Computed values

- BeNaP (space group No. 187): DFT (PBEsol) (remark: without LO-TO splitting) highest-frequency Γ mode without LO–TO splitting 662 cm^-1
- AlZnMg3 (space group No. 12): DFT (PBEsol) (remark: without LO-TO splitting) highest-frequency Γ mode without LO–TO splitting 305 cm^-1